Calculated properties

gas-phase dissociative ionization e⁻ + W(CO)5(NMe3) → W(CO)4(NMe3)⁺ (rearranged) + CO + 2 e⁻; r2SCAN-D4//ωB97X-D3(BJ) (remark: not checked against measurements); thermochemical threshold energy at 0 K: 9.13 eV